Computed values

We ran PBEsol on Cd2Pd3 in I4/mmm and found that its volume is 16.1 Å³/atom.
We ran HSE06 on CsAgZnSe2 in I-4m2 and found that its volume is 27.7 Å³/atom.